| Formula | Space group | Functional | Result |
|---|---|---|---|
| rhombohedral Y8Si3Te4S | #166 | r2SCAN+rVV10 | shortest Y–Si bond length 2.84 Å; shortest Y–S bond length 2.88 Å; shortest Y–Te bond length 3.11 Å |
| pyrochlore dysprosium ruthenate | - | r2SCAN meta-GGA | shortest Ru–O bond length 2.00 Å; shortest Dy–O bond length 2.20 Å |
| monoclinic MnCuTlCl6 | #5 | r2SCAN+U+rVV10 | shortest Cu–Cl bond length 2.27 Å; shortest Mn–Cl bond length 2.29 Å; shortest Tl–Cl bond length 3.07 Å |
| TaNb14Au | P4/mmm | r2SCAN meta-GGA | closest Nb–Nb contact distance 2.82 Å; shortest Ta–Nb bond length 2.85 Å; shortest Nb–Au bond length 2.89 Å |